HSE06 with spin–orbit coupling gives GaAs/AlAs on AlP0.6875Sb0.3125(001) an electron barrier from the first layer into the second layer of 0.135 eV, a hole barrier from the first layer into the second layer of 0.603 eV, a theoretical band gap of the first layer of 1.227 eV and a theoretical band gap of the second layer of 1.966 eV. In experiments on the interface of AlAs with GaAs, the valence band offset is 0.4 eV (in size, (110) face, GaAs grown on AlAs, approximate, XPS). In experiments on the interface of GaAs with AlAs, the conduction band offset is 0.29 eV (AlAs's edge is the higher, 300 K).
HSE06 with spin–orbit coupling predicts that the junction between GaN and AlxGa1−xN (x = 0.1875), (0001) orientation, at the in-plane lattice constant of Al0.1875Ga0.8125N has an electron barrier from the first layer into the second layer of 0.206 eV, a theoretical band gap of the first layer of 3.251 eV and a theoretical band gap of the second layer of 3.603 eV.
HSE06 with spin–orbit coupling predicts that the junction between GaAs and In0.3125Ga0.6875As0.125P0.875, (001) orientation, at the in-plane lattice constant of GaAs has an electron barrier from the first layer into the second layer of 0.195 eV, a hole barrier from the first layer into the second layer of 0.342 eV, a theoretical band gap of the first layer of 1.304 eV and a theoretical band gap of the second layer of 1.842 eV.
a dielectric-dependent hybrid with spin–orbit coupling predicts that the junction between β-Ga2O3 and β-(AlxGa1−x)2O3 (x = 0.625), (001) orientation, at the in-plane lattice constant of β-Al0.5Ga1.5O3 has an electron barrier from the first layer into the second layer of 1.140 eV, a theoretical band gap of the first layer of 5.150 eV and a theoretical band gap of the second layer of 6.495 eV.
HSE06 with spin–orbit coupling predicts that the junction between AlxGa1−xAs (x = 0.8125) and InxGa1−xAs (x = 0.125), (001) orientation, at the in-plane lattice constant of GaAs has an electron barrier from the first layer into the second layer of -0.351 eV, a hole barrier from the first layer into the second layer of -0.527 eV, a theoretical band gap of the first layer of 1.967 eV and a theoretical band gap of the second layer of 1.089 eV.
HSE06 with spin–orbit coupling gives the junction between GaAs1−xSbx (x = 0.5625) and AlAs1−xSbx (x = 0.3125), (001) orientation, at the in-plane lattice constant of InP an electron barrier from the first layer into the second layer of 0.235 eV, a hole barrier from the first layer into the second layer of 0.595 eV, a theoretical band gap of the first layer of 0.693 eV and a theoretical band gap of the second layer of 1.523 eV.
HSE06 with spin–orbit coupling gives the junction between GaSb and In0.6875Ga0.3125As0.6875Sb0.3125, (110) orientation, at the in-plane lattice constant of GaSb an electron barrier from the first layer into the second layer of -0.766 eV, a hole barrier from the first layer into the second layer of 0.313 eV, a theoretical band gap of the first layer of 0.593 eV and a theoretical band gap of the second layer of 0.141 eV.
HSE06 with spin–orbit coupling gives the junction between GaN and InxGa1−xN (x = 0.1875), (0001) orientation, at the in-plane lattice constant of GaN an electron barrier from the first layer into the second layer of -0.535 eV, a theoretical band gap of the first layer of 3.223 eV and a theoretical band gap of the second layer of 2.385 eV.